DFT results

| crystal | space group | system | method | nearest-neighbour Ba–N distance, charge state +1 [Å] | Ba off-site displacement, q = +1 [Å] | nearest-neighbour Ba–N distance, charge state 0 [Å] | Ba off-site displacement, q = 0 [Å] | nearest-neighbour Ba–N distance, charge state -1 [Å] | Ba off-site displacement, q = -1 [Å] |
|---|---|---|---|---|---|---|---|---|---|
| monoclinic YAl$_3$N$_4$ (yttrium aluminum nitride) | Cm | $\mathrm{Ba_{Al}}$ defect, ordered alloy, Wyckoff position 2a, coordinated by 4 N at an average distance of 1.96 Å | DD-RSH-CAM | 2.46 | 0.11 | 2.48 | 0.17 | 2.48 | 0.10 |